Simulation summary

Within transition-state theory with Eckart tunneling on r2SCAN-D4//ωB97X-D3(BJ), the gas-phase reaction Mo(CO)5 + Si(OH)2(OSiH3)2 → MoH(OSi(OH)(OSiH3)2)(CO)5 (second reactant: a molecular model of a geminal silanol; surface modeled: silica) (remark: not checked against measurements) is found to have a log10 of the rate constant in cm³ molecule⁻¹ s⁻¹ (100 °C, high-pressure limit) of -24.3, a log10 of the rate constant in cm³ molecule⁻¹ s⁻¹ (200 °C, high-pressure limit) of -22.7, a log10 of the rate constant in cm³ molecule⁻¹ s⁻¹ (300 °C, high-pressure limit) of -21.6 and a log10 of the rate constant in cm³ molecule⁻¹ s⁻¹ (400 °C, high-pressure limit) of -20.7.
the gas-phase silylation Ru(Me-amd)2(CO)2 + SiH4 → Ru(Me-amd)(SiH3)(CO)2 + HMe-amd (HMe-amd: N,N'-dimethylacetamidine, Me-amd: N,N'-dimethylacetamidinate) was studied in transition-state theory with Eckart tunneling on r2SCAN-D4//ωB97X-D3(BJ) (remark: not checked against measurements), where its log10 of the rate constant in cm³ molecule⁻¹ s⁻¹ (100 °C, high-pressure limit) equals -22.6, its log10 of the rate constant in cm³ molecule⁻¹ s⁻¹ (200 °C, high-pressure limit) equals -20.8, its log10 of the rate constant in cm³ molecule⁻¹ s⁻¹ (300 °C, high-pressure limit) equals -19.6 and its log10 of the rate constant in cm³ molecule⁻¹ s⁻¹ (400 °C, high-pressure limit) equals -18.7.
Within transition-state theory with Eckart tunneling on PW6B95-D3(BJ)//ωB97X-D3(BJ), the gas-phase ligand exchange Ir(acac)(cod) + BH3 → IrH(cod) + BH2OC(CH3)(CHC(CH3)(O)) (acac: acetylacetonate, cod: 1,5-cyclooctadiene) (remark: not checked against measurements; overstated, as the saddle lies below the reactants; the pair may be trapped as a complex) is found to have a log10 of the rate constant in cm³ molecule⁻¹ s⁻¹ (100 °C, high-pressure limit) of -9.3, a log10 of the rate constant in cm³ molecule⁻¹ s⁻¹ (200 °C, high-pressure limit) of -9.3, a log10 of the rate constant in cm³ molecule⁻¹ s⁻¹ (300 °C, high-pressure limit) of -9.5 and a log10 of the rate constant in cm³ molecule⁻¹ s⁻¹ (400 °C, high-pressure limit) of -9.9.
Within transition-state theory with Eckart tunneling on PW6B95-D3(BJ)//ωB97X-D3(BJ), the gas-phase abstraction reaction of RhCl(PF3)2 with CH3 to give Rh(PF3)2 and CH3Cl (remark: not checked against measurements) is found to have a log10 of the rate constant in cm³ molecule⁻¹ s⁻¹ (100 °C, high-pressure limit) of -15.2, a log10 of the rate constant in cm³ molecule⁻¹ s⁻¹ (200 °C, high-pressure limit) of -14.8, a log10 of the rate constant in cm³ molecule⁻¹ s⁻¹ (300 °C, high-pressure limit) of -14.5 and a log10 of the rate constant in cm³ molecule⁻¹ s⁻¹ (400 °C, high-pressure limit) of -14.2.
Within transition-state theory with Eckart tunneling on PW6B95-D3(BJ)//ωB97X-D3(BJ), the bimolecular oxidative-addition reaction between Fe(CO)4(g) and H2(g) producing FeH2(CO)4(g) (remark: the same calculation in ωB97M-V missed its lab check on rates; in ωB97M-V at 300 °C it's limited by collisions, so only an upper bound; needs a change of spin, so may be far slower; overstated, as the saddle lies below the reactants; may be far slower at low pressure) is found to have a log10 of the rate constant in cm³ molecule⁻¹ s⁻¹ (100 °C, singlet path, high-pressure limit) of -8.9, a log10 of the rate constant in cm³ molecule⁻¹ s⁻¹ (200 °C, singlet path, high-pressure limit) of -9.4, a log10 of the rate constant in cm³ molecule⁻¹ s⁻¹ (300 °C, singlet path, high-pressure limit) of -10.0 and a log10 of the rate constant in cm³ molecule⁻¹ s⁻¹ (400 °C, singlet path, high-pressure limit) of -10.4.
Within transition-state theory with Eckart tunneling on PBE0-D3(BJ)//ωB97X-D3(BJ), the gas-phase silylation NbF5 + SiH4 → Nb(SiH3)F4 + HF (remark: not checked against measurements) is found to have a log10 of the rate constant in cm³ molecule⁻¹ s⁻¹ (100 °C, high-pressure limit) of -35.3, a log10 of the rate constant in cm³ molecule⁻¹ s⁻¹ (200 °C, high-pressure limit) of -30.5, a log10 of the rate constant in cm³ molecule⁻¹ s⁻¹ (300 °C, high-pressure limit) of -27.3 and a log10 of the rate constant in cm³ molecule⁻¹ s⁻¹ (400 °C, high-pressure limit) of -25.1.
the gas-phase reaction SiCl(CH3)3 + Si(OH)(OSiH3)3 → Si(CH3)3(OSi(OSiH3)3) + HCl (second reactant: a molecular model of a lone silanol; surface modeled: silica) was studied in transition-state theory with Eckart tunneling on PBE0-D3(BJ)//ωB97X-D3(BJ) (remark: not checked against measurements), where its log10 of the rate constant in cm³ molecule⁻¹ s⁻¹ (100 °C, high-pressure limit) equals -30.6, its log10 of the rate constant in cm³ molecule⁻¹ s⁻¹ (200 °C, high-pressure limit) equals -27.6, its log10 of the rate constant in cm³ molecule⁻¹ s⁻¹ (300 °C, high-pressure limit) equals -25.7 and its log10 of the rate constant in cm³ molecule⁻¹ s⁻¹ (400 °C, high-pressure limit) equals -24.3.
the gas-phase ligand exchange Mo(CH2CHCH2)Cp(CO)2 + Al(CH3)3 → Mo(CH2CHCH2)(CH3)(CO)2 + Al(CH3)2Cp was studied in transition-state theory with Eckart tunneling on PW6B95-D3(BJ)//ωB97X-D3(BJ) (remark: not checked against measurements), where its log10 of the rate constant in cm³ molecule⁻¹ s⁻¹ (100 °C, high-pressure limit) equals -37.1, its log10 of the rate constant in cm³ molecule⁻¹ s⁻¹ (200 °C, high-pressure limit) equals -31.4, its log10 of the rate constant in cm³ molecule⁻¹ s⁻¹ (300 °C, high-pressure limit) equals -28.5 and its log10 of the rate constant in cm³ molecule⁻¹ s⁻¹ (400 °C, high-pressure limit) equals -26.5.
the abstraction reaction ScBr3 + H → ScBr2 + HBr in the gas phase was studied in transition-state theory with Eckart tunneling on PBE0-D3(BJ)//ωB97X-D3(BJ) (remark: not checked against measurements; in ωB97M-V at 300 °C it's limited by the products' separation, so only an upper bound; overstated, as the saddle lies below the reactants), where its log10 of the rate constant in cm³ molecule⁻¹ s⁻¹ (100 °C, high-pressure limit) equals -17.3, its log10 of the rate constant in cm³ molecule⁻¹ s⁻¹ (200 °C, high-pressure limit) equals -15.2, its log10 of the rate constant in cm³ molecule⁻¹ s⁻¹ (300 °C, high-pressure limit) equals -13.9 and its log10 of the rate constant in cm³ molecule⁻¹ s⁻¹ (400 °C, high-pressure limit) equals -12.9.
Within transition-state theory with Eckart tunneling on ωB97M-V//ωB97X-D3(BJ), the gas-phase protolysis Ru(EtCp)2 + CH3OH → Ru(CH3O)(EtCp) + EtCpH (EtCpH: 1-ethylcyclopentadiene) (remark: this method missed its lab check on rates) is found to have a log10 of the rate constant in cm³ molecule⁻¹ s⁻¹ (100 °C, high-pressure limit) of -43.3, a log10 of the rate constant in cm³ molecule⁻¹ s⁻¹ (200 °C, high-pressure limit) of -36.5, a log10 of the rate constant in cm³ molecule⁻¹ s⁻¹ (300 °C, high-pressure limit) of -32.6 and a log10 of the rate constant in cm³ molecule⁻¹ s⁻¹ (400 °C, high-pressure limit) of -29.8.
Within transition-state theory with Eckart tunneling on PBE0-D3(BJ)//ωB97X-D3(BJ), the bimolecular oxidative-addition reaction between RhCl(PF3)2(g) and CH3CH2I(g) producing Rh(C2H5)ClI(PF3)2(g) (remark: the same calculation in ωB97M-V missed its lab check on rates; may be far slower at low pressure; backside and radical paths weren't searched) is found to have a log10 of the rate constant in cm³ molecule⁻¹ s⁻¹ (100 °C, high-pressure limit) of -15.4, a log10 of the rate constant in cm³ molecule⁻¹ s⁻¹ (200 °C, high-pressure limit) of -15.4, a log10 of the rate constant in cm³ molecule⁻¹ s⁻¹ (300 °C, high-pressure limit) of -15.4 and a log10 of the rate constant in cm³ molecule⁻¹ s⁻¹ (400 °C, high-pressure limit) of -15.4.
Within transition-state theory with Eckart tunneling on PBE0-D3(BJ)//ωB97X-D3(BJ), the reaction of Si(OCH3)4 with Si2H6 to form CH3OSi(OCH3)(SiH3)OCH3 and SiH3OCH3 in the gas phase (remark: not checked against measurements) is found to have a log10 of the rate constant in cm³ molecule⁻¹ s⁻¹ (100 °C, high-pressure limit) of -40.2, a log10 of the rate constant in cm³ molecule⁻¹ s⁻¹ (200 °C, high-pressure limit) of -34.9, a log10 of the rate constant in cm³ molecule⁻¹ s⁻¹ (300 °C, high-pressure limit) of -31.4 and a log10 of the rate constant in cm³ molecule⁻¹ s⁻¹ (400 °C, high-pressure limit) of -29.0.
the gas-phase protolysis RhCp(CO)2 + N2H4 → Rh(NH2NH)(CO)2 + CpH was studied in transition-state theory with Eckart tunneling on ωB97M-V//ωB97X-D3(BJ) (remark: this method missed its lab check on rates), where its log10 of the rate constant in cm³ molecule⁻¹ s⁻¹ (100 °C, high-pressure limit) equals -32.7, its log10 of the rate constant in cm³ molecule⁻¹ s⁻¹ (200 °C, high-pressure limit) equals -28.9, its log10 of the rate constant in cm³ molecule⁻¹ s⁻¹ (300 °C, high-pressure limit) equals -26.3 and its log10 of the rate constant in cm³ molecule⁻¹ s⁻¹ (400 °C, high-pressure limit) equals -24.5.
Within transition-state theory with Eckart tunneling on PBE0-D3(BJ)//ωB97X-D3(BJ), the gas-phase reaction WCl5 + SiH(NH2)3 → WHCl4 + SiCl(NH2)3 (second reactant: a molecular model of a hydride on nitride; surface modeled: silicon nitride) (remark: not checked against measurements; another of the model's groups binds in the highest saddle, which may lie too low; overstated, as the saddle lies below the reactants; strong spin-orbit coupling is left out) is found to have a log10 of the rate constant in cm³ molecule⁻¹ s⁻¹ (100 °C, high-pressure limit) of -17.4, a log10 of the rate constant in cm³ molecule⁻¹ s⁻¹ (200 °C, high-pressure limit) of -17.2, a log10 of the rate constant in cm³ molecule⁻¹ s⁻¹ (300 °C, high-pressure limit) of -17.1 and a log10 of the rate constant in cm³ molecule⁻¹ s⁻¹ (400 °C, high-pressure limit) of -17.0.
the protonolysis reaction SiH2I2(g) + HCOOH(g) → SiH2IOCHO(g) + HI(g) was studied in transition-state theory with Eckart tunneling on PBE0-D3(BJ)//ωB97X-D3(BJ) (remark: the same calculation in ωB97M-V missed its lab check on rates), where its log10 of the rate constant in cm³ molecule⁻¹ s⁻¹ (100 °C, high-pressure limit) equals -23.4, its log10 of the rate constant in cm³ molecule⁻¹ s⁻¹ (200 °C, high-pressure limit) equals -21.5, its log10 of the rate constant in cm³ molecule⁻¹ s⁻¹ (300 °C, high-pressure limit) equals -20.3 and its log10 of the rate constant in cm³ molecule⁻¹ s⁻¹ (400 °C, high-pressure limit) equals -19.4.
the gas-phase oxidative addition Ru(chd)(CO)2 + CH4 → RuH(CH3)(chd)(CO)2 (chd: 1,3-cyclohexadiene) was studied in transition-state theory with Eckart tunneling on PW6B95-D3(BJ)//ωB97X-D3(BJ) (remark: the same calculation in ωB97M-V missed its lab check on rates; may be far slower at low pressure), where its log10 of the rate constant in cm³ molecule⁻¹ s⁻¹ (100 °C, high-pressure limit) equals -24.3, its log10 of the rate constant in cm³ molecule⁻¹ s⁻¹ (200 °C, high-pressure limit) equals -21.9, its log10 of the rate constant in cm³ molecule⁻¹ s⁻¹ (300 °C, high-pressure limit) equals -20.4 and its log10 of the rate constant in cm³ molecule⁻¹ s⁻¹ (400 °C, high-pressure limit) equals -19.3.